| formula | case | theory | remark | result |
|---|---|---|---|---|
| Si3H8 adsorbed on Si-terminated MnP-type RhSi(011) (axes b < a < c) precovered with 4.4 CH2CHCH2 per nm² | supercell area of 1.58 nm² | optB88-vdW//rev-vdW-DF2 | the same calculation in rev-vdW-DF2 missed its lab check on clean surfaces; an adsorbed state may be short-lived; it may split as it lands; it binds differently on the clean surface | adsorption energy penalty vs. the clean surface (positive = weaker binding) 0.27 eV |
| (101)-oriented alpha-cristobalite SiO2 with 4.9 Q3 Si-OH surface sites per nm² | band of the rock of CH3 bonded to C (mixed with the Hf-O stretch of O bonded to C and Hf; the 3rd highest in wavenumber of 3 such; one mode per cell) at the reacting site after the step O-HfCl3* + iPrOH → O-HfCl2(OiPr)* + HCl (earlier: HfCl4 binds at O-H and loses Cl as HCl), 1.6 nm² surface cell | r²SCAN+rVV10 | such values missed their lab check in r2SCAN+rVV10; the product may have lower forms | harm. freq. 561 cm^-1; harmonic frequency ω of the deuterated analog (D for H) 493 cm^-1 |